First-principles data

compound  space group  case  functional  remark  net moment [μB per atom]
VBiF6  R-3, no. 148  -  PBEsol+SOC  -  0.2
MnRbC3N3  Fm-3m, no. 225  on the lattice of CsMnC3N3  DFT-LDA  -  0.1
Ru2FeCrTa2  C2/m, no. 12  -  WC  -  0.2
Mn2Pd3Ni  C2/m  -2.4% uniaxial strain along [010], other dimensions held  DFT (r2SCAN)  -  1.6
Nb3TiS4Se4  P3m1, no. 156  at 4.5 GPa  r2SCAN+D3(BJ)  doubtful  0.2
TiMnPdCd  Pmmm  -1.5% biaxial strain in the (010) plane  DFT (PBEsol)  doubtful  0.3
Ta2NiCl12  P-1, no. 2  -3.6% uniaxial strain along [100]  TASK  -  0.1
AlPbMn2  P4/mmm, no. 123  -  hybrid DFT (HSE06)  doubtful: the cells may differ in a second way, such as a distortion that only some of them made, so their differences needn't come from the stated change  1.9
Ni4Pd3Mn  Immm, no. 71  -  DFT (r2SCAN)  -  1.0
Sc2Fe2CSn2  C2/m, no. 12  spins alternating (010) planes  DFT-LDA  -  0.0
GaFe2La  P63/mmc, no. 194  on the lattice of LaFe2Si  DFT (r2SCAN)  -  1.0
PbMn4Sc4Si3  I4mm, no. 107  spins alternating (101) planes  hybrid DFT (HSE06)  -  0.0
FePdS2  P-6m2  -1% uniaxial strain along [0001]  DFT (r2SCAN)  -  0.6
Bi2CoLa  P4/nmm, no. 129  -  DFT (PBEsol)  -  0.2
VNb2S2Se4  P3m1, no. 156  -  mBEEF  -  0.1
VAlNa2O4  P2/m, no. 10  -  hybrid DFT (HSE06)  not the ground state  0.0
Ni2ZnBr6  P-31m, no. 162  -  SCAN  -  0.4
CrPt3As2  Ibam  -  r2SCAN+rVV10  not the ground state  0.5
RuCoNiCu2Al5  Amm2  -1.2% uniaxial strain along [001]  hybrid DFT (HSE06)  -  0.1
Ni2Fe7  P-3m1, no. 164  +3.6% biaxial strain in the (0001) plane, other dimensions held  HISS  doubtful: the cells may be in different spin or electronic states, so their differences needn't come from the stated change  2.5
Fe2Eu3C6  P63/m, no. 176  -  PBE+U  -  1.7
Co3W  P-6m2, no. 187  -  PBEsol+SOC  -  0.9
MnTiTe4  C2/m, no. 12  -  DFT-LDA  -  0.5
CuAg2F4  Cmce, no. 64  +1% biaxial strain in the (001) plane  hybrid DFT (HSE06)  -  0.1